bare molybdenum(110), reaction SiH3(NiPr2) → SiH3* + NiPr2* (SiH3(NiPr2) = (diisopropylamino)silane), 1.12 nm² cell by RPBE//r2SCAN+rVV10 (remark: not checked against measurements) => ΔE, separated reactants → adsorbed products -0.89 eV
ZnO (wurtzite), Mg content 50% of cation sites, (0001) film at +3% biaxial strain, one quasi-random Zn24Mg24O48 cell, uniform polarization reversal through the layered hexagonal structure by LDA (remark: the same calculation in r2SCAN+rVV10 missed its lab check; real films switch at far lower fields) => Ec (intrinsic, max. path slope, forward) 5.0 MV/cm, Ec,int from the path's maximum slope, backward direction 5.1 MV/cm
RuSi (ruthenium silicide) (Pm-3m, No. 221), in tension along [100], other stresses relaxed by r2SCAN => Young's modulus E in the linear elastic regime 481 GPa
bare AlN(10-10), band of the antisymmetric C-H stretch of CH3 bonded to Si (the lower in wavenumber of 2 such; 2 modes per cell) at the reacting site after the step SiMe3(NMe2) → SiMe3* + NMe2*, 0.9 nm² cell by PBEsol (remark: the product may have lower forms) => ⟨d⟩ of the stretching bonds 1.104 angstrom
TiSi (Pnma), F migration by the interstitial mechanism by r2SCAN (remark: not checked against measurements) => Em along [010] (no ZPE) 0.79 eV, ZPE-corrected diffusion barrier along [010] 0.78 eV
4H-Ag (P63/mmc) by RPBE + Boltzmann transport with electron-phonon scattering => electrical resistivity due to phonon scattering at 295 K, current along a 2.36 μΩ-cm, electrical resistivity due to phonon scattering at 295 K, current along c 2.31 μΩ-cm, phonon-limited electrical resistivity at 295 K from the direction-averaged conductivity 2.35 μΩ-cm, electron mean free path λ at 295 K, from the ρλ product and the phonon-limited resistivity 38.2 nm
CCHCHCHC(a) → CCHCHCC(a) + H(a) on Al₃Sc(111)-Al/Sc by RPBE//rev-vdW-DF2 (remark: a much lower path may exist) => Ea from the adsorbed reactant 1.37 eV
aluminum substituted on the hafnium site at the 180° domain wall on (010) in ferroelectric Pca2_1 Hf₀.₅Zr₀.₅O₂, with the tetragonal pattern kept and the polar layers in register, cations ordered in planes that alternate along c, charge -1, defect at (0, 0, 0) of the non-polar parent's cell, one defect per 53 Å² of wall, wall moving with oxygen staying in its cation tetrahedron by LDA on r2SCAN+rVV10 geometries (remark: not checked against measurements; the wall slides freely from some places; uncorrected for its images' field, which can attract the wall) => maximum cumulative energy rise as the domain wall passes the defect, easier direction 0.507 eV, overall energy barrier for the domain wall to pass the defect, harder direction 0.507 eV
the reaction H2O* + Cl* → HCl* + OH* on Co(0001) by RPBE//rev-vdW-DF2 => ΔE‡ from the separately adsorbed reactants 1.19 eV
OH-terminated SiO₂(101) (α-cristobalite, single silanols, 4.9 OH nm⁻²), etch step (*O)3Si(NH2) + HCl(g) → (*O)2SiCl(NH2) + *OH (HCl breaking the Si-O back bond), 1.63 nm² cell by r2SCAN+rVV10 (remark: charges from the smooth valence density) => Bader charge on the reacting Si in the TS 3.12 e, Bader charge on the reacting O in the TS -1.50 e, Bader charge on the reacting Cl in the TS -0.74 e, Bader charge on the reacting H in the TS 0.69 e
α-Al₂O₃, Ru interstitial defect (Ruᵢ), net spin 1 μB at charge -1 and 0 μB at charge -2 by HSE06 + one-dimensional multiphonon theory (remark: one charge is never the lowest (negative U); such values missed their lab check badly, and real capture can be far faster) => direct non-radiative multiphonon capture cross-section for electrons at 300 K, defect initially in charge state -1 2.8e-16 cm², direct non-radiative multiphonon capture cross-section for electrons at 150 K, defect initially in charge state -1 8.5e-17 cm², direct non-radiative multiphonon capture cross-section for electrons at 450 K, defect initially in charge state -1 4.4e-16 cm², nonradiative electron capture coefficient at 300 K, direct multiphonon emission, for a center initially in charge state -1 5.3e-09 cm³/s, thermal activation energy of σn near 300 K, electron capture at q = -1 0.03 eV
amorphous In-Ga-Zn oxide (In:Ga:Zn = 1:4:1), O atom (bonded to 2 In and 1 Ga; 3.43 Å from the defect) at interstitial H (charge +1; as a hydroxyl; nearest metals Ga at 2.4 Å, Ga at 2.5 Å, Ga at 2.6 Å, Ga at 2.6 Å and In at 2.7 Å) by HSE06 on r2SCAN geometries (remark: such values missed their lab check; a learned potential made the glass; the sign means little, as η is near 1) => ¹⁷O quadrupole coupling constant (C_Q) -4.43 MHz